Computed values

- HfZr2NiRh2In3 (Amm2): r2SCAN average Bader volume per Hf atom 14.6 Å³, average Bader volume per Zr atom 14.6 Å³, average Bader volume per Ni atom 15.6 Å³, average Bader volume per Rh atom 22.8 Å³, average Bader volume per In atom 19.8 Å³